Calculated properties

1. InP (F-43m), slip by 1/2[1-10] on the (111) plane, shuffle-set slip, 10×10²⁰ valence-band holes per cubic centimeter: LDA on r2SCAN geometries (remark: not checked against measurements) unstable stacking-fault energy, relaxed only along the normal 899 mJ/m²
2. Ge(100)-(2×1):H,OH (one of each per dimer, OH at the same end of every dimer in a row), band of the skeletal bend at Hf bonded to three N and O (mixed with the motion of the slab's own bonds; Hf-O stretch of O bonded to Ge and Hf; one mode per cell) at the reacting site after the step O-H* + Hf(NEtMe)4 → O-Hf(NEtMe)3* + HNEtMe, simulation cell of 1.3 nm²: r2SCAN+rVV10 (remark: the product may have lower forms) contribution of the assigned motion to the band 20 %
3. Al-P co-doped m-HfO2 (P21/c), 6.25 cat% Al and 6.25 cat% P, 0 GPa, Hf28Al2P2O64 quasirandom supercell, single configuration: HSE06 hybrid DFT (remark: not checked against measurements) shortest lattice parameter of the pseudocubic cell 5.112 Å, second-longest pseudocubic lattice parameter 5.159 Å, long-axis lattice parameter of the pseudocubic cell 5.326 Å
4. SiCl3N(CH3)2 on the Si-terminated (111) surface of C54-phase TiSi2: detailed balance with unit sticking on r2SCAN+rVV10//rev-vdW-DF2 (remark: the same calculation in rev-vdW-DF2 missed its lab check on binding energies) lg(k_des/s⁻¹) at T = 200 °C 11.1, lg(k_des/s⁻¹) at T = 300 °C 12.1, lg(k_des/s⁻¹) at T = 400 °C 12.8
5. pristine NiSi(010) in the Pnma setting with b as the smallest lattice parameter, surface Si atom (bonded to 2 Ni and 2 Si, and to O of the adsorbate; 0.4 Å above the adsorbate-free surface's top heavy atom) beside intact adsorbed NO, 0.89 nm⁻² coverage: PBEsol ΔSCF on r2SCAN+rVV10 geometries (remark: its lab check passed, but had no case like this; the thin slab distorts; the surface is metastable, as it has a lower form; at best metastable, as a reacted form is lower) EB(Si 2p3/2) (EF = 0, calibrated to one experimental line) 99.98 eV, Si 2p3/2 binding energy shift relative to the substrate peak 0.22 eV
6. clean (110) surface of molybdenum, surface Mo atom (bonded to H and 10 Mo; level with the adsorbate-free surface's top heavy atom; one of 3 alike) beside reacted HBr (split into Br (on Mo) and H (on Mo)), 0.89 nm⁻² coverage: r2SCAN on r2SCAN+rVV10 geometries (remark: other products may be lower) ground-state q_Bader(Mo) 0.08 e, Mo Bader charge (core-hole state, incl. hole charge) -0.35 e
7. CoSi2 (Fm-3m), free-standing 0.82 nm thick (111) film, 8 atomic layers, both faces Si-terminated and cut 1.53 Å above the next Si layer, 300 K, current along [10-1]: RPBE on rescaled r2SCAN geometries (remark: not checked against measurements) Sharvin conductance per width GSh/W at a Fermi-level offset of -0.2 eV 7.98 G₀/nm, Sharvin conductance per width GSh/W at a Fermi-level offset of -0.1 eV 7.12 G₀/nm, Sharvin conductance per width GSh/W at a Fermi-level offset of +0.1 eV 6.43 G₀/nm, Sharvin conductance per width GSh/W at a Fermi-level offset of +0.2 eV 6.90 G₀/nm
8. Si, interstitial hafnium atom, charge 0, spin 1, about C3v symmetry, nucleus: Si with 4 Si at 2.35 to 2.36 Å, 5.95 Å from the atom with the most spin, mean of 6 alike: DD-PBE0 on HSE06 geometries (remark: the ground state is unsure; sensitive to the k-mesh) Voronoi spin population of the atom 0.008 electrons
9. a free-standing (001) film of 6 cation layers cut from anatase (I41/amd) TiO2, 2×2 cell, with 3 NH3 taken up on each face per 57 Å² cell: r2SCAN+rVV10 (remark: not checked against measurements; sensitive to the arrangement of H) average bond length d of NH2 with 1 cation neighbor on the lower-vacuum-level side 1.99 Å, average Bader charge q(NH2) at sites with 1 nearest-neighbour cation on the face of lower vacuum level -0.55 e, average bond length d of NH3 with 1 cation neighbor on the lower-vacuum-level side 2.26 Å, average Bader charge q(NH3) at sites with 1 nearest-neighbour cation on the face of lower vacuum level 0.06 e, average bond length d_avg of O coordinated to 2 metal atoms at the surface with lower E_vac 1.90 Å, Bader charge averaged over O sites bound to 2 cations on the face of lower vacuum level -1.12 e
10. dissociative electron ionisation of an isolated VCl3(SH) molecule giving neutral VCl2(SH), Cl⁺ and 2 outgoing electrons: PBE0-D3(BJ)//ωB97X-D3(BJ) (remark: not checked against measurements) thermochemical threshold Eth(0 K) 16.14 eV
11. reaction Rh(EtCp)(chd)* → Rh(chd)* + (EtCp)* on Rh(211), chd: 1,3-cyclohexadiene: harmonic transition-state theory on r2SCAN+rVV10//rev-vdW-DF2 (remark: the same calculation in rev-vdW-DF2 missed its lab check on barriers; DFT didn't follow the whole path; the saddle is mainly another motion than the bond's breaking; the slab's lower magnetic state isn't used) log10(k1/s⁻¹), forward step, T = 200 °C 11.5, log10(k1/s⁻¹), forward step, T = 300 °C 11.8, log10(k1/s⁻¹), forward step, T = 400 °C 12.0, log10(k_rev/s⁻¹) at 300 °C, per site at unit coverages -2.6, log10 of the reaction probability per incident gas molecule at 300 °C 0.0
12. trigonal Te, interstitial carbon atom: r2SCAN+rVV10 (remark: the spin is unsure; a lower state may be missing) number of unpaired electrons per defect of charge +2 0.0, number of unpaired electrons per defect of charge +1 1, number of unpaired electrons per defect of charge 0 0.0, number of unpaired electrons per defect of charge -1 1, number of unpaired electrons per defect of charge -2 0.0, on-site magnetic moment of C in the +1 charge state, integrated over the PAW sphere 0.04 Bohr magnetons
13. AlH(CH3)F(ads) → AlH(CH3)(ads) + F(ads) on Al-terminated γ-TiAl(110): r2SCAN+rVV10//rev-vdW-DF2 (remark: the same calculation in rev-vdW-DF2 missed its lab check; the slab's lower magnetic state isn't used) intrinsic activation energy of the surface step, from the adsorbed reactant 0.56 eV, transition-state energy referenced to the vapour-phase reactant -1.57 eV
14. oxidative addition reaction Ir(acac)(CO)2 + SiH4 → IrH(SiH3)(acac)(CO)2 in the gas phase, acac: acetylacetonate: PBE0-D3(BJ)//ωB97X-D3(BJ) (remark: the same calculation in ωB97M-V missed its lab check on transition metals' reaction enthalpies) heat of reaction ΔH at 298 K -29.6 kJ mol⁻¹
15. VN (P-6m2), copper diffusion by exchange with a vacancy, substituting for N, as a complex with a vacant N site: RPBE on r2SCAN geometries (remark: not checked against measurements; an upper bound; activation energies built on it missed their lab check) migration energy in the (001) plane 2.51 eV, upper limit on the migration energy for diffusion in all three dimensions 3.82 eV, maximum saddle-point energy of the dopant-moving jumps, with the lowest dopant–vacancy pair as zero 0.10 eV
16. Pca2₁ ZrO2 with La on 3.12% and Nb on 3.12% of the cation sites, 0 GPa, Zr30LaNbO64 quasirandom supercell, single configuration: GGA-PBEsol (remark: not checked against measurements) a-axis lattice parameter 5.269 Å, unit-cell dimension along the b axis 5.067 Å, c-axis length 5.087 Å
17. magnesium-doped HfO2 in the polar Pca2_1 phase, Mg on 3.12% of cation sites with compensating V_O on 1.56% of O sites, uniform switching through the tetragonal structure, (001) film, ε_biax = +1%, one quasirandom Hf31MgO63 cell: r2SCAN+rVV10 (remark: the tetragonal structure is distorted) average displacement of the anions with respect to the cations 0.524 Å, effective anion charge averaged over the switching path -1.91 e
18. gaseous WCl5(C2H4)⁻, triplet, anion of: pentachloro(ethylene)tungsten: B2GP-PLYP-D3(BJ)//ωB97X-D3(BJ) (remark: the singlet is spin-contaminated, so the true gap may differ much) triplet-to-singlet electronic energy change 0.16 eV
19. scission of the Si-N bond of Si(NHSiH3)2(OH)-NHSiH3 (a Si3N4 model cluster) by NH2O⁻ in aqueous solution, plus 3 explicit H2O, etchant conc. 1 M, proceeding associatively: r2SCAN-D4/SMD//B3LYP-D4 (remark: this method missed its lab check; the change with temperature is unreliable; ωB97M-V's Si-N barriers are far below those from measured etch rates) log10(k_Eyring/s⁻¹) per bond at 80 °C with 1 mol/L etchant 5.4
20. Zr4Al3 (P6/mmm): RPBE//rev-vdW-DF2 ΔHf -0.46 eV/atom
21. Pca2₁ ZrO2 with In on 12.5% and Nb on 12.5% of the cation sites, zero stress, single Zr24In4Nb4O64 SQS cell, homogeneous polarization switching with polar and spacer layers interchanged: r2SCAN meta-GGA (remark: not checked against measurements) switching barrier Eb 32.9 meV per formula unit, ΔE between final and initial polarization states, E_final − E_initial, with dopants kept on their original sites 1.4 meV per formula unit, ½ΔP on switching, c-axis component 49.7 μC cm⁻²
22. freestanding 6-cation-layer (-201) slab cleaved from bulk C2/m β-Ga2O3, indices based on a 12.2 × 3.0 × 5.8 Å unit cell, 2×1 supercell, coverage of 2 HCl per 45 Å² on each side: PBEsol on r2SCAN+rVV10 geometries (remark: not checked against measurements; sensitive to the arrangement of H) absolute electrostatic potential energy difference between the vacuum regions on either side of the slab 0.00 eV
23. free-standing (010) slab of antipolar orthorhombic (Pbca) Hf0.5Zr0.5O2 with 4 cation layers, bare slab with cations ordered in alternating Hf and Zr planes, Miller indices for a 10.0 × 5.2 × 5.1 Å cell: r2SCAN on r2SCAN+rVV10 geometries (remark: not checked against measurements) specific surface energy (mean of both faces) 1.79 J m-2, ΔE_tot w.r.t. the bulk P21/c phase 749.0 meV per cation, parent bulk phase energy with the monoclinic (P21/c) bulk set to zero 40.9 meV per cation, absolute electrostatic potential energy difference between the vacuum regions on either side of the slab 0.01 eV
24. monoclinic (P21/c) HfO2 with La on 3.12% of the cation sites, Sc on 3.12% of the cation sites and compensating vacancies on 1.56% of the O sites, stress-free, one quasi-random Hf30LaScO63 cell: r2SCAN meta-GGA (remark: not checked against measurements) shortest lattice parameter of the pseudocubic cell 5.126 Å, second-longest pseudocubic lattice parameter 5.196 Å, long-axis lattice parameter of the pseudocubic cell 5.304 Å
25. hydroxylated (-111) surface of monoclinic ZrO2 with 4.5 bridging OH groups per nm², surface Zr atom (bonded to 6 O, and to O of the adsorbate; 1.6 Å below the adsorbate-free surface's top heavy atom) beside reacted BuPO3H2 (split into C4H10O3P (on Zr) and H (on O)), 0.75 nm⁻² coverage: HSE06 ΔSCF on r2SCAN+rVV10 geometries (remark: its lab check passed, but had no case like this; other products may be lower; less sure for a transition metal in a compound) Zr 3d5/2 binding energy shift relative to the substrate peak -0.24 eV
26. InGaZnO4 (R3m) with Ce on 25% of the In sites (3.1×10²¹ cm⁻³), crystal with Ga and Zn in separate layers, periodic array of neutral dopants, at the undoped r2SCAN lattice, no spin-orbit coupling: LAK on r2SCAN geometries (remark: not checked against measurements; dopant states pin the Fermi level, so the carrier count is an estimate) total magnetic moment per dopant 0.82 Bohr magnetons, magnetic moment of the cerium atom 0.85 Bohr magnetons, magnetic moment μNN on the neighbors of Ce -0.05 Bohr magnetons
27. InMe3 adsorbed on α-cristobalite SiO2(101) with 4.9 Si-CH3 per nm², coverage 0.61 per nm², intact: r2SCAN+rVV10 closest nonbonded contact between adsorbate In and surface H 3.07 Å
28. elementary step SiH(CH3)2* + * → SiHCH3* + CH3* on Cu(111): r2SCAN+rVV10//rev-vdW-DF2 (remark: the same calculation in rev-vdW-DF2 missed its lab check) intrinsic activation energy of the surface step, from the adsorbed reactant 1.19 eV
29. InAs, substitutional potassium on the indium site: HSE06 hybrid DFT (remark: a further charge may be stable; this method missed its lab check) only stable charge state 0.00 e
30. Cl atom loss on electron ionization of gaseous HfCl3(OCH2CF3) leaving a rearranged HfCl2(OCH2CF3)⁺ cation and 2 free electrons: PBE0-D3(BJ)//ωB97X-D3(BJ) (remark: not checked against measurements) thermochemical threshold Eth(0 K) 11.94 eV
31. gaseous ReCl4: PBE0-D3(BJ)//ωB97X-D3(BJ) (remark: strong spin-orbit coupling is left out) energy of the doublet relative to the quartet 22.9 kJ/mol
32. reaction Ru(tmm)(CO)3* + O* → Ru(tmm)(CO)2* + CO2* on Ru(0001) precovered with 10.1 O per nm², 1.59 nm² cell, tmm: trimethylenemethane: harmonic transition-state theory on optB88-vdW//rev-vdW-DF2 (remark: the same calculation in rev-vdW-DF2 missed its lab check on clean surfaces' barriers; the barrier may be far too high, as the path may not begin at the reactant's lowest pose; the barrier may be too low, as DFT didn't follow the whole path; DFT didn't follow the whole path; may be too fast, as any rise to the separated fragments isn't counted) log10 k_fwd (s⁻¹ per site, unit coverages) at 200 °C -5.5, log10 k_fwd (s⁻¹ per site, unit coverages) at 300 °C -2.2, log10 k_fwd (s⁻¹ per site, unit coverages) at 400 °C 0.1